r²SCAN+rVV10 predicts that the band of the Si-O stretch of OH bonded to Si (2 modes per cell) at the reacting site before the step Mg-O-H* + Hf(NMe2)4 → Mg-O-Hf(NMe2)3* + HNMe2 (earlier: MgCp2 binds at O-H and loses Cp as CpH, then H2O replaces the grafted group's Cp with OH, releasing CpH) on α-cristobalite SiO2(101) with a single-silanol density of 4.9 nm⁻² (1.6 nm² cell) (remark: not checked against measurements; other bonds also changed, which the equation doesn't show) has an IR band intensity per simulation cell (electric field along the surface normal) of 170 km/mol.